Calculated properties

Task: estimate the DFT-LDA result for ordered SnS0.2Se0.8 (100) (I4/mmm) (8.4 Å thick).
Answer: EA 3.9 eV

Q: What does DD-RSH-CAM give for a Cl-on-N substitution (site 3 of 3) in Y2C3N6 (C2/m) (doped with 8.33% chlorine)?
A: The calculated largest Eg near the Fermi energy is 5.461 eV and the calculated E_LUMO − E_HOMO is 5.461 eV.

Task: estimate the HSE06+D3(BJ) result for a two-dimensional (2D) nanosheet of ordered Hf0.5Zr0.5SeTe (Pm) (4 monolayers) (remark: doubtful: this k-mesh is coarse for a metal).
Answer: EA 4.9 eV

Q: What does DFT (PBEsol) give for Mn3Co2Te6 (R-3)?
A: The density is 7.989 g/cm³, the nearest-neighbor distance averaged over all atoms is 2.600 angstrom, the lattice constant a is 6.688 angstrom, the c-axis length is 16.87 angstrom, the average distance between Co and its 7 nearest neighbours is 2.621 angstrom and the average distance between Mn and its 7 nearest neighbours is 2.702 angstrom.

Task: estimate the MACE-MPA-0 (machine-learned potential) result for FeIr2Pd (R3m).
Answer: lowest zone-center optical phonon frequency (negative if imaginary) 66.55 cm⁻¹

Task: estimate the AM05 result for a Nb-on-Mo substitution in ZrMoZn4 (F-43m) (sublattice concentration 1/4).
Answer: density of states within about 0.4 eV of the Fermi energy 0.749 states/eV per atom

Task: estimate the DFT (PBEsol) result for the (101) surface of Sc2HfP2 (P4/mbm) (12.7 Å film).
Answer: specific surface energy 2.0 J m-2

Task: estimate the SOGGA result for AgTeF6 (P-31c).
Answer: density of states within about 0.4 eV of the Fermi energy 0.192 states/eV per atom

Task: estimate the DFT (PBEsol) result for ZnAl4GeN6 (Cm).
Answer: calculated largest Eg near the Fermi energy 2.811 eV and calculated E_LUMO − E_HOMO 2.811 eV

Task: estimate the r2SCAN meta-GGA result for a neutral O vacancy defect (next to 2 Ni and 1 Te) in Ag3Ni3TeO8 (C2/m) (relative to the pure elements, supercell of 30 atoms).
Answer: E_f 2.3 eV

Q: What does HSE06 hybrid DFT give for ZrTi2V6Mn3 (Immm)?
A: The density of states within about 0.4 eV of the Fermi energy is 0.656 states/eV per atom and the formation energy referenced to the Immm phases of TiV2Mn and ZrV2Mn is 3.322 meV/atom.

Task: estimate the HSE06 hybrid DFT result for Ba2Sr3CaO6 (C2).
Answer: volume per atom 18 Å³ per atom

Q: What does r2SCAN+D3(BJ)-ATM give for a neutral Mo-on-Na antisite in Na2MoF6 (P-31m) (relative to the pure elements, supercell of 27 atoms) (remark: doubtful: it includes the strain energy of another functional's geometry)?
A: The E_f is 3.4 eV.

Q: What does HSEsol give for Sr2Cu (101) (I4/mcm) (5.1 Å thick)?
A: The work function is 2.5 eV.

Task: estimate the SevenNet-0+D3(BJ) (machine-learned potential) result for Ga2SSeTe (Cm).
Answer: bulk modulus 41 GPa

Task: estimate the r2SCAN meta-GGA result for a neutral N vacancy (site 1 of 4) in In2GaAl3N6 (R3) (48-atom cell).
Answer: avg. 1NN radial relaxation around the defect (+ outward, − inward) 0.086 angstrom and maximum displacement of a host atom from its unrelaxed position 0.391 angstrom

Task: estimate the N12 result for Pd3InSn (C2/m).
Answer: density of states within about 0.2 eV of the Fermi energy 0.321 states/eV per atom

Task: estimate the N12 result for Co8Al3Si5 (P1) (remark: doubtful: it includes the strain energy of another functional's geometry).
Answer: formation energy referenced to the P213 phases of CoSi and CoAl -37.53 meV/atom

Q: What does HSE06 hybrid DFT give for a neutral Fe-on-Pd antisite (site 4 of 5) in TaFePd14 (P4/mmm) (32-atom simulation cell)?
A: The density of states within about 0.4 eV of the Fermi energy is 0.475 states/eV per atom, the spin polarization P close to the Fermi level is -16.47 %, the total spin magnetic moment of the cell is 12.55 μ_B and the largest local spin magnetic moment μ_spin is 3.817 μ_B.

Task: estimate the MACE-MPA-0 (machine-learned potential) result for HfTaSi (I4/mmm).
Answer: lowest zone-center optical phonon frequency (negative if imaginary) 89.58 cm⁻¹

Q: What does r2SCAN+D3(BJ) give for a sheet of VSb3Se8 (R-3m) (2 layers)?
A: The work function is 5.6 eV.

Q: What does PET-MAD-S 1.6 (machine-learned potential) give for a neutral Ag vacancy defect in Sc4Pt2PdAg (R-3m) (relative to the pure elements, supercell of 32 atoms)?
A: The E_f is 0.4 eV.

Task: estimate the r2SCAN meta-GGA result for Ru2TaVO8 (Imm2).
Answer: density of states within about 0.4 eV of the Fermi energy 0.427 states/eV per atom, Voigt–Reuss–Hill shear modulus 102.2 GPa, Hill Young's modulus EH 271.2 GPa, maximum phonon frequency at Γ (simulation cell) 784.6 cm⁻¹, ν (Hill average) 0.327 and polycrystalline P-wave velocity 7.338 km/s

Q: What does r2SCAN meta-GGA give for a neutral S vacancy defect (site 6 of 6) in ordered Hg0.5Zn0.5S (Pm) (relative to the pure elements, supercell of 24 atoms) (remark: doubtful)?
A: The E_f is 1.9 eV.

Task: estimate the DFT (PBEsol) result for an In-on-Cu substitution in L12 AuCu3 (Pm-3m) (doped with 8.33% indium).
Answer: density of states within about 0.4 eV of the Fermi energy 0.311 states/eV per atom

Q: What does DFT (PBEsol) give for a Si-on-Bi substitution in Ag4BiSb (F-43m) (sublattice concentration 1/4)?
A: The density of states within about 0.4 eV of the Fermi energy is 0.381 states/eV per atom.

Task: estimate the PBEsol+DMFT result for MnRuNiGa (110) (F-43m) (6.2 Å thick).
Answer: max. long-lived d moment (PM state) 3.825 μ_B and max. d-shell μ_inst 3.938 μ_B

Task: estimate the r2SCAN meta-GGA result for the (100) surface of Pd8Au (I4/mmm) (12.4 Å film).
Answer: work function 4.8 eV

Q: What does DFT-LDA give for a neutral Ga-on-Na antisite (12-fold site) in Na5GaGe2 (P21/m) (relative to the pure elements, supercell of 32 atoms) (remark: doubtful: it includes the strain energy of another functional's geometry)?
A: The E_f is 0.9 eV.

Q: What does HSE06 hybrid DFT give for a Ti-on-vanadium substitution in VW2B2 (P4/mbm) (sublattice concentration 1/6)?
A: The substitution energy E_sub is 0.0 eV.

Q: What does MACE-MPA-0 (machine-learned potential) give for Ti3CoIr2Rh3Al3 (Imm2) (remark: doubtful: it relaxed to a cell whose proportions differ from the given one's by over 8%)?
A: The heat of formation is -0.9 eV per atom.

Task: estimate the HISS result for V14PdIr (Pm-3m) (remark: doubtful: the average over energy may be far from the value at the Fermi level itself, and can even change the other way).
Answer: density of states within about 0.4 eV of the Fermi energy 0.797 states/eV per atom